According to PBEsol ΔSCF on r2SCAN+rVV10 geometries, a C atom (in C12H33N4Zr; bonded to 3 H and C; C-C 1.52 Å; one of 3 alike) of reacted Zr(NEtMe)4 (turned into C12H33N4Zr (with H from the slab, on O)) on α-SiO2(0001) (quartz) with 9.7 geminal Si–OH groups per nm² (coverage 0.70 per nm²) (remark: not checked against measurements; other products may be lower) has a core-level C 1s binding-energy shift (relative to C bonded to 3 H and C in gaseous Zr(NEtMe)4) of -0.08 eV. According to r2SCAN ΔSCF on r2SCAN+rVV10 geometries, a C atom (bonded to 3 H and N) of intact adsorbed MeNH2 on amorphous HfO2 with 6.7 OH groups/nm² (coverage 0.84 per nm²) (remark: not checked against measurements; one small patch, and a learned potential made the glass) has a core-level C 1s binding-energy shift (relative to C bonded to 3 H and N in gaseous MeNH2) of -0.78 eV, an initial-state part of the C 1s shift (relative to C bonded to 3 H and N in gaseous MeNH2) of 0.74 eV and a final-state (screening) part of the C 1s shift (relative to C bonded to 3 H and N in gaseous MeNH2) of -1.52 eV. According to r2SCAN ΔSCF on r2SCAN+rVV10 geometries, a C atom (bonded to 3 H and F) of intact adsorbed CH3F on clean Mo(110) (coverage 0.89 per nm²) (remark: not checked against measurements) has a core-level C 1s binding-energy shift (relative to C bonded to 3 H and F in gaseous CH3F, after adding the adsorbate-free surface's work function) of -1.87 eV, an initial-state part of the C 1s shift (relative to C bonded to 3 H and F in gaseous CH3F, after adding the adsorbate-free surface's work function) of 1.18 eV and a final-state (screening) part of the C 1s shift (relative to C bonded to 3 H and F in gaseous CH3F, after adding the adsorbate-free surface's work function) of -3.05 eV. At the r2SCAN ΔSCF on r2SCAN+rVV10 geometries level, a C atom (in C2H5N; bonded to 3 H and N) of reacted Ta(NMe2)5 (split into C8H24N4Ta (on Al and Ru), C2H5N (on Al and Ru) and H (on Ru)) on bare RuAl (110) substrate (coverage 1.00 per nm²) (remark: not checked against measurements; other products may be lower) shows a core-level C 1s binding-energy shift (relative to C bonded to 3 H and N in gaseous Ta(NMe2)5, after adding the adsorbate-free surface's work function) of -0.15 eV. According to r2SCAN ΔSCF on r2SCAN+rVV10 geometries, a C atom (bonded to O and 2 C; one of 3 alike) of intact adsorbed Ru(acac)3 on clean Ru(0001) (coverage 0.63 per nm²) (remark: not checked against measurements; partly dissociated, with a bond stretched by over 18%) has a core-level C 1s binding-energy shift (relative to C bonded to 4 H in gaseous CH4, after adding the adsorbate-free surface's work function) of 0.20 eV, an initial-state part of the C 1s shift (relative to C bonded to 4 H in gaseous CH4, after adding the adsorbate-free surface's work function) of 4.46 eV and a final-state (screening) part of the C 1s shift (relative to C bonded to 4 H in gaseous CH4, after adding the adsorbate-free surface's work function) of -4.26 eV. According to r2SCAN ΔSCF on r2SCAN+rVV10 geometries, a C atom (bonded to 4 F) of intact adsorbed CF4 on bare (-111) surface of monoclinic ZrO2 (coverage 0.75 per nm²) (remark: not checked against measurements; less sure, as electrons probably drifted into a level that the hole pulls down) has a core-level C 1s binding-energy shift (relative to C bonded to 4 F in gaseous CF4) of -0.46 eV and a final-state (screening) part of the C 1s shift (relative to C bonded to 4 F in gaseous CF4) of -1.38 eV. At the PBEsol ΔSCF on r2SCAN+rVV10 geometries level, a C atom (bonded to H and 2 C; one of 3 alike) of intact adsorbed pyridine on amorphous Al2O3 with 7.2 OH groups/nm² (coverage 0.90 per nm²) (remark: not checked against measurements; one small patch, and a learned potential made the glass; the surface is metastable, as it has a lower form) shows a core-level C 1s binding-energy shift (relative to C bonded to H and 2 C in gaseous pyridine, a mean over 3 such atoms) of 0.13 eV. At the r2SCAN ΔSCF on r2SCAN+rVV10 geometries level, a C atom (bonded to H, N and 2 C; one of 2 alike) of intact adsorbed SiH3(NiPr2) on bare cubic TaN(100), distorted (coverage 0.65 per nm²) (remark: not checked against measurements; the thin slab distorts; the surface is metastable, as it has a lower form; the slab is probably too thin, so it may be 0.4 eV off; at best metastable, as a reacted form is lower; the hole is probably overscreened in this small cell) shows a core-level C 1s binding-energy shift (relative to C bonded to H, N and 2 C in gaseous SiH3(NiPr2), after adding the adsorbate-free surface's work function) of -1.46 eV and a final-state (screening) part of the C 1s shift (relative to C bonded to H, N and 2 C in gaseous SiH3(NiPr2), after adding the adsorbate-free surface's work function) of -1.70 eV. At the HSE06 ΔSCF level, a C atom (bonded to 3 Si at 1.88 to 1.91 Å and 1 P at 1.89 Å; bonded to the added P; 1.3 Å into the 4H-SiC from the interface at the Si face (0001) of 4H-SiC) at a C dangling bond (backed by three C, a C on a Si site of the top layer) with P in place of the C (charge 0; 0.6 Å into the 4H-SiC from the interface at the Si face (0001) of 4H-SiC) in a stack of 4H-SiC/SiO2 heterostructure formed on the polar faces (model no. 4) (remark: atoms' shifts narrowly missed their lab check; one small model of the interface) shows a core-level C 1s binding-energy shift (relative to the same atom without the defect) of -0.32 eV. At the RPBE ΔSCF on r2SCAN+rVV10 geometries level, a C atom (in C8H21N2Si; bonded to 2 H, N and C; C-N 1.49 Å, C-C 1.51 Å) of reacted SiH2(NEt2)2 (split into C8H21N2Si (on W) and H (on W)) on bare W(110) (coverage 0.67 per nm²) (remark: not checked against measurements; other products may be lower) shows a core-level C 1s binding-energy shift (relative to C bonded to 2 H, N and C in gaseous SiH2(NEt2)2, after adding the adsorbate-free surface's work function) of -0.51 eV. At the r2SCAN ΔSCF on r2SCAN+rVV10 geometries level, a C atom (in a molecule with no bond to the surface; bonded to H, 2 C and Ru; one of 8 alike) of intact adsorbed Ru(EtCp)2 on NH2/NH-terminated β-Si3N4(0001) with 6.0 NH2 nm⁻² and 6.0 NH nm⁻² (coverage 0.67 per nm²) (remark: not checked against measurements) shows a core-level C 1s binding-energy shift (relative to C bonded to H, 2 C and Ru in gaseous Ru(EtCp)2, a mean over 8 such atoms) of -0.80 eV, an initial-state part of the C 1s shift (relative to C bonded to H, 2 C and Ru in gaseous Ru(EtCp)2, a mean over 8 such atoms) of -0.10 eV and a final-state (screening) part of the C 1s shift (relative to C bonded to H, 2 C and Ru in gaseous Ru(EtCp)2, a mean over 8 such atoms) of -0.70 eV. At the PBEsol ΔSCF on r2SCAN+rVV10 geometries level, a C atom (in CH3Al; bonded to 3 H and Al) of reacted AlMe3 (split into CH3Al (on O), CH3 (on O) and CH3CuO (with CuO from the slab, with no bond to the surface)) on bare Cu2O (111) substrate (coverage 0.81 per nm²) (remark: not checked against measurements; another termination may be more stable; the surface is metastable, as it has a lower form; includes a rearrangement of the slab; other products may be lower) shows a core-level C 1s binding-energy shift (relative to C bonded to 3 H and Al in gaseous AlMe3) of -0.70 eV. At the r2SCAN ΔSCF level, substitutional vanadium in diamond (carbon) (charge +1, atom: C with 3 C at 1.54 Å and 1 V at 2.07 Å, 2.1 Å from the defect) (remark: such values missed their lab check; one k-point can split like atoms by about 0.3 eV) shows a core-level C 1s binding-energy shift (relative to the perfect crystal) of -0.65 eV, an initial-state part of the C 1s shift (relative to the perfect crystal) of -0.25 eV and a final-state (screening) part of the C 1s shift (relative to the perfect crystal) of -0.40 eV. According to RPBE ΔSCF on r2SCAN+rVV10 geometries, a C atom (bonded to H and 2 C, and to Rh of the surface; one of 3 alike) of intact adsorbed pyridine on bare Rh(111) (coverage 1.01 per nm²) (remark: not checked against measurements) has a core-level C 1s binding-energy shift (relative to C bonded to H and 2 C in gaseous pyridine, a mean over 3 such atoms, after adding the adsorbate-free surface's work function) of -1.56 eV. According to HSE06 ΔSCF on r2SCAN+rVV10 geometries, a C atom (bonded to 2 H, N and C; C-N 1.51 Å, C-C 1.52 Å) of intact adsorbed Hf(NEtMe)4 on bare AlN (10-10) substrate (coverage 0.59 per nm²) (remark: not checked against measurements; partly dissociated, with a bond stretched by over 18%; at best metastable, as a reacted form is lower) has a core-level C 1s binding-energy shift (relative to C bonded to 2 H, N and C in gaseous Hf(NEtMe)4) of -0.62 eV. At the PBEsol ΔSCF on r2SCAN+rVV10 geometries level, a C atom (in C7H12HfNO; bonded to 3 H and N; one of 2 alike) of the adsorbed product of the step O-Hf(C5H5)(NMe2)2* + H2O → O-Hf(C5H5)(NMe2)(OH)* + HNMe2 (earlier: HfCp(NMe2)3 binds at O-H and loses NMe2 as HNMe2) on hydroxylated hexagonal La2O3(0001), with 10.0 OH per nm² (coverage 0.83 per nm²) (remark: not checked against measurements; one of several forms of this termination; the surface is metastable, as it has a lower form; the product may have lower forms; a little less sure, as it converged slowly) shows a core-level C 1s binding-energy shift (relative to C bonded to 3 H and N in gaseous HfCp(NMe2)3) of -1.54 eV. According to r2SCAN ΔSCF on r2SCAN+rVV10 geometries, a C atom (in C5H5Co; bonded to H, 2 C and Co; one of 5 alike) of the adsorbed product of the step Co(C5H5)(CO)* → Co(C5H5)* + CO* (earlier: CoCp(CO)2 dissociates at its bond to CO) on clean Cu(111) (coverage 1.14 per nm²) (remark: not checked against measurements; may be in another magnetic state; the product may have lower forms) has a core-level C 1s binding-energy shift (relative to C bonded to H, 2 C and Co in gaseous CoCp(CO)2, after adding the adsorbate-free surface's work function) of -2.07 eV, an initial-state part of the C 1s shift (relative to C bonded to H, 2 C and Co in gaseous CoCp(CO)2, after adding the adsorbate-free surface's work function) of 0.31 eV and a final-state (screening) part of the C 1s shift (relative to C bonded to H, 2 C and Co in gaseous CoCp(CO)2, after adding the adsorbate-free surface's work function) of -2.38 eV. At the PBEsol ΔSCF on r2SCAN+rVV10 geometries level, a C atom (in C2H6Ga; bonded to 3 H and Ga; one of 2 alike) of reacted GaMe3 (split into C2H6Ga (on C) and CH3 (on Si)) on bare 4H-SiC(11-20) (coverage 0.93 per nm²) (remark: not checked against measurements; other products may be lower) shows a core-level C 1s binding-energy shift (relative to C bonded to 3 H and Ga in gaseous GaMe3) of -0.61 eV. According to PBEsol ΔSCF on r2SCAN+rVV10 geometries, a C atom (in CO; bonded to O, and to N and Si of the surface) of reacted CO (turned into CH2NO (with NH2 from the slab, on Si)) on a-Si2N2O whose surface holds 1.7 NH2, 3.4 OH and 3.4 NH per nm² (coverage 0.85 per nm²) (remark: not checked against measurements; one small patch, and a learned potential made the glass; the surface is metastable, as it has a lower form; other products may be lower; less sure, as electrons probably drifted into a level that the hole pulls down) has a core-level C 1s binding-energy shift (relative to C bonded to O in gaseous CO) of -4.13 eV. According to PBEsol ΔSCF on r2SCAN+rVV10 geometries, a C atom (bonded to 2 F and C, and to N of the surface; one of 2 alike) of intact adsorbed hexafluorobutadiene on bare GaN (10-10) substrate (coverage 1.01 per nm²) (remark: not checked against measurements) has a core-level C 1s binding-energy shift (relative to C bonded to 2 F and C in gaseous C4F6) of -1.52 eV. According to r2SCAN ΔSCF on r2SCAN+rVV10 geometries, a C atom (in C5H5Ni; bonded to H, 2 C and Ni; one of 5 alike) of the adsorbed product of the step Si-H* + NiCp2 → Si-Ni(C5H5)* + CpH on H–Si(100)(2×1) with one Si–H bond per dimer atom (coverage 0.85 per nm²) (remark: not checked against measurements; the product may have lower forms; less sure, as electrons probably drifted into a level that the hole pulls down) has a core-level C 1s binding-energy shift (relative to C bonded to 4 H in gaseous CH4) of -1.65 eV and a final-state (screening) part of the C 1s shift (relative to C bonded to 4 H in gaseous CH4) of -3.47 eV. According to r2SCAN ΔSCF on r2SCAN+rVV10 geometries, a C atom (in C6H18N3Sn; bonded to 3 H and N; one of 6 alike) of the adsorbed product of the step Sn(NMe2)4 → Sn(NMe2)3* + NMe2* on clean (10-10) surface of wurtzite ZnO (coverage 0.75 per nm²) (remark: not checked against measurements; the product may have lower forms) has a core-level C 1s binding-energy shift (relative to C bonded to 3 H and N in gaseous Sn(NMe2)4) of 0.36 eV, an initial-state part of the C 1s shift (relative to C bonded to 3 H and N in gaseous Sn(NMe2)4) of 1.33 eV and a final-state (screening) part of the C 1s shift (relative to C bonded to 3 H and N in gaseous Sn(NMe2)4) of -0.97 eV. At the r2SCAN ΔSCF on r2SCAN+rVV10 geometries level, a C atom (in C2H3O2; bonded to 2 O and C) of the adsorbed product of the step OH* + AcOH → OAc* + H2O on hydroxylated (010) surface of β-Ga2O3 with OH densities of 5.8 nm⁻² (terminal) and 5.8 nm⁻² (bridging) (coverage 0.73 per nm²) (remark: not checked against measurements; the product may have lower forms; less sure, as electrons probably drifted into a level that the hole pulls down) shows a core-level C 1s binding-energy shift (relative to C bonded to 2 O and C in gaseous AcOH) of -1.43 eV and a final-state (screening) part of the C 1s shift (relative to C bonded to 2 O and C in gaseous AcOH) of -1.66 eV. At the HSE06 ΔSCF on r2SCAN+rVV10 geometries level, a C atom (in C4H10Ga; bonded to 2 H, C and Ga; one of 2 alike) of reacted GaEt3 (split into C4H10Ga (on Ge) and C2H5 (on Ge)) on pristine p(2×2)-reconstructed Ge(100) with buckled dimers (coverage 0.78 per nm²) (remark: not checked against measurements; other products may be lower) shows a core-level C 1s binding-energy shift (relative to C bonded to 2 H, C and Ga in gaseous GaEt3) of -1.40 eV. According to RPBE ΔSCF on r2SCAN+rVV10 geometries, a C atom (in C2H5; bonded to 3 H and C) of the adsorbed product of the step GaEt3 → GaEt2* + Et* on bare TiN (100) substrate (coverage 0.86 per nm²) (remark: not checked against measurements; the product may have lower forms) has a core-level C 1s binding-energy shift (relative to C bonded to 3 H and C in gaseous GaEt3, after adding the adsorbate-free surface's work function) of -2.56 eV. According to PBEsol ΔSCF on r2SCAN+rVV10 geometries, a C atom (in C2H6N; bonded to 3 H and N; one of 2 alike) of reacted ZrCp(NMe2)3 (split into C9H17N2Zr (on Ir) and C2H6N (on Ir)) on clean Ir(111) (coverage 0.98 per nm²) (remark: not checked against measurements; other products may be lower) has a core-level C 1s binding-energy shift (relative to C bonded to 3 H and N in gaseous ZrCp(NMe2)3, after adding the adsorbate-free surface's work function) of -0.11 eV. At the r2SCAN ΔSCF on r2SCAN+rVV10 geometries level, a C atom (in C12H15Ru; bonded to H and 2 C; one of 3 alike) of reacted (benzene)(1,3-cyclohexadiene)ruthenium (turned into C12H15Ru (with H from the slab, on Si)) on H-terminated Si0.5Ge0.5(100)-(2×1) (one H per dimer atom) (coverage 0.82 per nm²) (remark: not checked against measurements; one random arrangement of the alloy; other products may be lower; less sure, as electrons probably drifted into a level that the hole pulls down) shows a core-level C 1s binding-energy shift (relative to C bonded to H, 2 C and Ru in gaseous Ru(C6H6)(chd), a mean over 6 such atoms) of -0.86 eV and a final-state (screening) part of the C 1s shift (relative to C bonded to H, 2 C and Ru in gaseous Ru(C6H6)(chd), a mean over 6 such atoms) of -1.49 eV. According to HSE06 ΔSCF on r2SCAN+rVV10 geometries, a C atom (bonded to H and 2 C; one of 3 alike) of intact adsorbed pyridine on bare anatase TiO2(101) (coverage 0.86 per nm²) (remark: not checked against measurements) has a core-level C 1s binding-energy shift (relative to C bonded to H and 2 C in gaseous pyridine, a mean over 3 such atoms) of 0.12 eV. According to PBEsol ΔSCF on r2SCAN+rVV10 geometries, a C atom (bonded to 3 H and Si; one of 2 alike) of intact adsorbed SiMe2(NMe2)2 on bare GaAs (110) substrate (coverage 0.74 per nm²) (remark: not checked against measurements) has a core-level C 1s binding-energy shift (relative to C bonded to 3 H and Si in gaseous SiMe2(NMe2)2) of -0.06 eV. According to RPBE ΔSCF on r2SCAN+rVV10 geometries, a C atom (in C2H6Al; bonded to 3 H and Al, and to Ti of the surface) of reacted AlHMe2 (split into C2H6Al (on Si and Ti) and H (on Si and Ti)) on clean (001) face of TiSi2 in the C54 structure (coverage 0.64 per nm²) (remark: not checked against measurements; the thin slab distorts; the surface is metastable, as it has a lower form; other products may be lower) has a core-level C 1s binding-energy shift (relative to C bonded to 3 H and Al in gaseous AlHMe2, after adding the adsorbate-free surface's work function) of -1.70 eV. At the PBEsol ΔSCF on r2SCAN+rVV10 geometries level, a C atom (bonded to H and 2 C, and to Si of the surface; one of 2 alike) of intact adsorbed CoCp(CO)2 on clean NiSi(010) (Pnma setting, b the shortest axis) (coverage 0.89 per nm²) (remark: not checked against measurements; the thin slab distorts; the surface is metastable, as it has a lower form; partly dissociated, with a bond stretched by over 18%) shows a core-level C 1s binding-energy shift (relative to C bonded to H, 2 C and Co in gaseous CoCp(CO)2, after adding the adsorbate-free surface's work function) of -2.30 eV. At the r2SCAN ΔSCF on r2SCAN+rVV10 geometries level, a C atom (in CO; bonded to O, and to 3 Pt of the surface; one of 2 alike) of the adsorbed product of the step Co(C5H5)(CO)* → Co(C5H5)* + CO* (earlier: CoCp(CO)2 dissociates at its bond to CO) on clean Pt(111) (coverage 0.94 per nm²) (remark: not checked against measurements; the program warned about the relaxation's electronic state; the product may have lower forms) shows a core-level C 1s binding-energy shift (relative to C bonded to O and Co in gaseous CoCp(CO)2, after adding the adsorbate-free surface's work function) of -1.28 eV, an initial-state part of the C 1s shift (relative to C bonded to O and Co in gaseous CoCp(CO)2, after adding the adsorbate-free surface's work function) of 1.65 eV and a final-state (screening) part of the C 1s shift (relative to C bonded to O and Co in gaseous CoCp(CO)2, after adding the adsorbate-free surface's work function) of -2.93 eV.